We ran r2SCAN+rVV10 on silver zinc indium selenide (AgZnInSe3) (C2221, orthorhombic) and found that its E_form is -0.6 eV per atom.
We ran r2SCAN+rVV10 on YAlCO (P63mc, hexagonal) and found that its E_form is -1.9 eV per atom.
When a (1 3 0)-oriented surface of titanium nitride (Ti4N5) (I4/m, tetragonal) is calculated with r2SCAN, the WF is 3.7 eV.
We ran r2SCAN on a (0001)-oriented surface of scandium titanium nitride (Sc8TiN6) (R-3, rhombohedral) and found that its WF is 4.5 eV.
When titanium aluminum germanide (TiAlGe) (I41/amd, tetragonal) is calculated with r2SCAN, the electron-phonon-coupling-weighted log-average phonon energy is 22.9 meV and the λep⟨(ħω)²⟩ with the r²SCAN functional is 192 meV².
We ran r2SCAN on magnesium cadmium zinc sulfide (Mg2CdZnS4) (I-42m, tetragonal) and found that its LTC in the direction of easiest heat flow at 300 K from the phonon Boltzmann equation at the r2SCAN level is 10.92 W/(m K).
When titanium selenide (Ti5Se8) (C2/m, monoclinic) is calculated with r2SCAN+rVV10, the ρ is 5.40 g/cm³, the E_compound − E_competing phases is -10 meV atom⁻¹, the cohesive energy of the solid is 4.92 eV per atom and the DOS(EF) is 0.41 per eV per atom.
We ran an optimally tuned hybrid (PBE-based) on W7MoSe16 (P-6m2) and found that its tuned short-range Hartree–Fock exchange fraction is 5.9 % and its spread Ω of the Wannier function used in the optimal tuning is 4.32 Å².
We ran Boltzmann equation in the hybrid HSE06 on strontium hafnium oxide (Sr6HfO8) (Fm-3m, cubic) and found that its proportion of lattice thermal conductivity due to interband phonon tunnelling at 300 K (Boltzmann transport, HSE06) is 7.36 %, its max-to-min anisotropy ratio of the phonon thermal conductivity at 300 K from HSE06 BTE calculations is 1.00, its phonon thermal conductivity κph in the direction where it is lowest, from the Boltzmann equation with HSE06 at 300 K is 4.51 W/(m K), its mean relative phonon linewidth at 300 K (HSE06) is 2.8 % and its κl,avg (HSE06, T = 300 K) is 4.51 W/(m K).
When magnesium ditantalate (P42/mnm, tetragonal) is calculated with r2SCAN, the LTC in the direction of easiest heat flow at 300 K from the phonon Boltzmann equation at the r2SCAN level is 7.05 W/(m K).
When w-aluminium nitride is calculated with r2SCAN, the hydrostatic charge constant (dh) is 0.9 pC/N, the algebraically smallest principal piezoelectric strain constant under a polar-axis field is -2.1 pC/N, the max. piezoelectric shear coefficient d_shear is 6.0 pC/N and the highest piezoelectric coupling k² for thickness-shear vibration is 6.2 %.
We ran AMSET without the carriers' screening of phonons (r2SCAN's bands fitted to HSE06's, with spin-orbit coupling) on Pb4SnTeS4 (R3m, rhombohedral) and found that its polar optical phonon (POP) fraction of intrinsic hole scattering at 600 K is 98 %, its p-type power factor anisotropy at 600 K (AMSET, best-axis peak over worst-axis value at the same doping) is 1.4, its maximum p-type power factor along the best axis at 600 K from AMSET is 11.5 μW/(cm K²), its AMSET electrical conductivity at 600 K for a hole concentration of 10¹⁹ cm⁻³ is 293 S/cm and its AMSET-calculated mobility at 600 K for a hole concentration of 10¹⁹ cm⁻³ is 173 cm²/(V s).
We ran r2SCAN+rVV10 on Ti2VMo2 intermetallic (I4/mmm, tetragonal) (remark: the magnetic order is undecided) and found that its magnetization M is 0.0 μB per atom.
When ZrSeS (P3m1, trigonal) is calculated with G0W0@r2SCAN, before the exciton, the calculated G0W0 band gap without excitonic effects is 1.57 eV.
When CaYAlO4 (I4mm) is calculated with HSE06, the calculated bandgap energy is 5.1 eV.
When Ho3Cd8 intermetallic (R-3m, rhombohedral) is calculated with r2SCAN, the E_form is -0.3 eV per atom.